Calculated properties

crystal; space group; functional; calculated VBM–CBM gap [eV]
AlGa3In2P6; Cm; PBE0@PBE; 2.69